Computed values

## Bi$_7$As [R3m, No. 160]
GGA-PBEsol results
mixing enthalpy (reference states: Bi and As, both in space group R$\bar{3}$m): 24.85 meV/atom